First-principles data

HgCdCl$_4$ [C2/m] by r2SCAN+rVV10 shifted to the HSE06 gap => refractive index at 589 nm (nearly perpendicular to the bc plane) 1.95, refractive index at 589 nm (at 4° from c) 2.01, refractive index at 589 nm (along b) 2.01
GaAm$_2$SbO$_7$ [Imma] by r2SCAN shifted to the HSE06 gap => refractive index at 589 nm (along a) 2.44, refractive index at 589 nm (along b) 2.34, refractive index at 589 nm (along c) 2.38
LiBrF$_6$ [C2/m] by r2SCAN+rVV10 shifted to the HSE06 gap => refractive index at 589 nm (at 36° from a) 1.83, refractive index at 589 nm (along b) 1.84, refractive index at 589 nm (at 50° from c) 1.89
K$_2$SrNp$_2$O$_7$ [I4/mmm] by r2SCAN shifted to the HSE06 gap => refractive index at 589 nm (across c) 2.00, refractive index at 589 nm (along c) 1.98
Rb2NdBiS4 [P2/m] by r2SCAN+rVV10 shifted to the HSE06 gap => refractive index at 589 nm (nearly perpendicular to the ab plane) 2.44, refractive index at 589 nm (at 3° from a) 2.68, refractive index at 589 nm (along b) 2.71
Sm$_3$CuSnS$_7$ [P6$_3$] by r2SCAN shifted to the HSE06 gap => refractive index at 589 nm (across c) 2.79, refractive index at 589 nm (along c) 2.72
HfGeSe$_3$ [Pnma] by r2SCAN+rVV10 shifted to the HSE06 gap => refractive index at 589 nm (along a) 3.38, refractive index at 589 nm (along b) 4.50, refractive index at 589 nm (along c) 3.21
C$_8$H$_{18}$N$_4$O$_6$ [P2$_1$/c] by r2SCAN+rVV10 shifted to the HSE06 gap => refractive index at 589 nm (at 14° from a) 1.51, refractive index at 589 nm (along b) 1.62, refractive index at 589 nm (at 26° from c) 1.68
Ba$_2$CdBiSb [Cmc2$_1$] by r2SCAN shifted to the HSE06 gap+SOC => refractive index at 589 nm (along a) 4.20, refractive index at 589 nm (along b) 4.10, refractive index at 589 nm (along c) 4.32
CaCoNpO6 [P-31c] by r2SCAN shifted to the HSE06 gap+SOC => refractive index at 589 nm (across c) 2.49, refractive index at 589 nm (along c) 2.14
SrCrPa$_2$O$_8$ [Cmmm] by r2SCAN shifted to the HSE06 gap => refractive index at 589 nm (along a) 2.46, refractive index at 589 nm (along b) 2.03, refractive index at 589 nm (along c) 2.36
RbTa$_3$O$_6$(SeO$_3$)$_2$ [P$\bar{3}$m1] by r2SCAN shifted to the HSE06 gap => refractive index at 589 nm (across c) 2.06, refractive index at 589 nm (along c) 1.87
CaNb$_3$O$_6$ [Immm] by r2SCAN shifted to the HSE06 gap => refractive index at 589 nm (along a) 2.44, refractive index at 589 nm (along b) 2.09, refractive index at 589 nm (along c) 2.77
BaSrBiInO$_6$ [P4$_2$/nnm] by r2SCAN shifted to the HSE06 gap => refractive index at 589 nm (across c) 2.41, refractive index at 589 nm (along c) 2.40
LaCuTe2 [P21/c] by r2SCAN+rVV10 shifted to the HSE06 gap => refractive index at 589 nm (along b) 3.48, refractive index at 589 nm (perpendicular to the bc plane) 3.50, refractive index at 589 nm (along c) 4.24
CuSbF7 [Imma] by r2SCAN shifted to the HSE06 gap => refractive index at 589 nm (along a) 1.44, refractive index at 589 nm (along b) 1.39, refractive index at 589 nm (along c) 1.39
RbMoCl$_6$ [Cm] by r2SCAN+U+rVV10 shifted to the HSE06 gap => refractive index at 589 nm (at 38° from b) 2.62, refractive index at 589 nm (at 54° from b) 2.66, refractive index at 589 nm (at 23° from c) 3.22
NiSc$_7$I$_{12}$ [R$\bar{3}$] by r2SCAN+rVV10 shifted to the HSE06 gap => refractive index at 589 nm (across c) 2.28, refractive index at 589 nm (along c) 1.59
CsLiFe$_2$I$_8$ [P$\bar{3}$] by r2SCAN+U+rVV10 shifted to the HSE06 gap => refractive index at 589 nm (across c) 2.51, refractive index at 589 nm (along c) 2.49
Rb2PbO3 [Cmc21] by r2SCAN shifted to the HSE06 gap => refractive index at 589 nm (along a) 1.93, refractive index at 589 nm (along b) 1.96, refractive index at 589 nm (along c) 2.02
La$_2$ScTiS$_6$ [P2$_1$/c] by r2SCAN shifted to the HSE06 gap => refractive index at 589 nm (at 38° from a) 2.73, refractive index at 589 nm (at 45° from b) 2.93, refractive index at 589 nm (at 41° from c) 2.85
MgMnCm$_2$O$_6$ [P2$_1$/c] by r2SCAN+U shifted to the HSE06 gap => refractive index at 589 nm (at 17° from c) 2.28, refractive index at 589 nm (at 18° from a) 2.29, refractive index at 589 nm (along b) 2.30
C$_{30}$H$_{32}$N$_2$O$_2$S$_2$Si$_2$ [P$\bar{1}$] by r2SCAN+rVV10 shifted to the HSE06 gap => refractive index at 589 nm (at 31° from c) 1.56, refractive index at 589 nm (at 51° from a) 2.11, refractive index at 589 nm (at 29° from b) 2.65
Nb$_3$I$_7$Cl [P3m1] by r2SCAN+rVV10 shifted to the HSE06 gap => refractive index at 589 nm (across c) 3.20, refractive index at 589 nm (along c) 2.78
Ti$_3$NbO$_8$ [Cmc2$_1$] by r2SCAN+U shifted to the HSE06 gap => refractive index at 589 nm (along a) 1.57, refractive index at 589 nm (along b) 1.85, refractive index at 589 nm (along c) 2.00
Ti$_{11}$O$_{18}$ [P1] by r2SCAN+U shifted to the HSE06 gap => refractive index at 589 nm (at 16° from a) 2.47, refractive index at 589 nm (at 17° from b) 2.60, refractive index at 589 nm (at 19° from c) 2.91
Na3LaPu2Te6 [C2/m] by r2SCAN+rVV10 shifted to the HSE06 gap => refractive index at 589 nm (nearly perpendicular to the ab plane) 2.58, refractive index at 589 nm (at 5° from a) 2.96, refractive index at 589 nm (along b) 3.01
LiPdH2F8 [P-1] by r2SCAN+rVV10 shifted to the HSE06 gap => refractive index at 589 nm (at 4° from b) 0.73, refractive index at 589 nm (at 15° from c) 1.83, refractive index at 589 nm (at 14° from a) 2.67
CeTa$_3$O$_9$ [C2/m] by r2SCAN+U shifted to the HSE06 gap => refractive index at 589 nm (at 40° from a) 2.16, refractive index at 589 nm (at 37° from c) 2.20, refractive index at 589 nm (along b) 2.26
In(SeO$_3$)Cl [Pbca] by r2SCAN+rVV10 shifted to the HSE06 gap => refractive index at 589 nm (along a) 2.01, refractive index at 589 nm (along b) 1.91, refractive index at 589 nm (along c) 1.84
KNaZrSe$_3$ [C2/c] by r2SCAN+rVV10 shifted to the HSE06 gap => refractive index at 589 nm (at 27° from a) 2.36, refractive index at 589 nm (along b) 2.65, refractive index at 589 nm (at 13° from c) 2.73
VSbO$_2$Cl [P2$_1$/m] by r2SCAN+U shifted to the HSE06 gap => refractive index at 589 nm (nearly perpendicular to the bc plane) 2.24, refractive index at 589 nm (at 5° from c) 2.37, refractive index at 589 nm (along b) 2.38